Computed values

formula & symmetry & functional & density [g/cm³] & mean distance to the nearest neighbour [Å] & lattice constant a [Å] & lattice constant c [Å] & mean distance from the Sc site to its 6 nearest neighbours [Å] \\
\hline
TlScF$_6$ & R$\bar{3}$ & DFT-PBEsol & 4.611 & 2.030 & 5.594 & 14.48 & 2.011 \\